DFT results

* monoclinic HfO2(001) on amorphous SiO2, Si atom (bonded to 4 O at 1.59 to 1.64 Å; 2.2 Å from the defect's centre; 3.0 Å into the amorphous SiO2 from the interface) at interstitial H (charge +1; 2.2 Å into the amorphous SiO2 from the interface) in a stack: r²SCAN ΔSCF on HSE06 geometries (remark: atoms' shifts narrowly missed their lab check; one small model of the interface; includes a wider rearrangement of the stack; the frozen core made Si's shifts 12% too large in test molecules) core-level Si 2p binding-energy shift (relative to the same atom without the defect) 0.27 eV
* SiO2 on Si(111), Si atom (bonded to 3 O at 1.62 to 1.66 Å and 1 Si at 2.55 Å; 1.4 Å from the defect's centre; 5.1 Å into the amorphous SiO2 from the interface) at an O vacancy (charge 0; 3.8 Å into the amorphous SiO2 from the interface) in a stack: r²SCAN ΔSCF on HSE06 geometries (remark: atoms' shifts narrowly missed their lab check; one small model of the interface; the frozen core made Si's shifts 12% too large in test molecules; includes this model's interface dipole) core-level Si 2p binding-energy shift (relative to the mean line inside the Si without the defect) 3.42 eV
* HfO2/SiO2 on Si(001), Si atom (bonded to 1 H at 1.73 Å and 4 Si at 2.33 to 2.52 Å; bonded to the added H; 7.4 Å into the Si from the Si/SiO2 interface at the channel's upper face) at interstitial H (charge -1; 7.4 Å into the Si from the Si/SiO2 interface at the channel's lower face) in a stack: PBEsol ΔSCF on HSE06 geometries (remark: atoms' shifts narrowly missed their lab check; one small model of the interface; the frozen core made Si's shifts 12% too large in test molecules) core-level Si 2p binding-energy shift (relative to the mean line inside the Si without the defect) -0.38 eV, initial-state part of the Si 2p shift (relative to the mean line inside the Si without the defect) -0.39 eV, final-state (screening) part of the Si 2p shift (relative to the mean line inside the Si without the defect) 0.01 eV
* Si-I, Sb–H complex (Sb_Si–H_i), charge 0, atom: Si with 3 Si at 2.34 to 2.35 Å and 1 Sb at 2.56 Å, 2.6 Å from the defect: r²SCAN ΔSCF (remark: such values missed their lab check; one k-point can split like atoms by about 0.3 eV; the frozen core may make Si's shifts 10 to 20% too large) core-level Si 2p binding-energy shift (relative to the perfect crystal) 0.14 eV, initial-state part of the Si 2p shift (relative to the perfect crystal) 0.21 eV, final-state (screening) part of the Si 2p shift (relative to the perfect crystal) -0.07 eV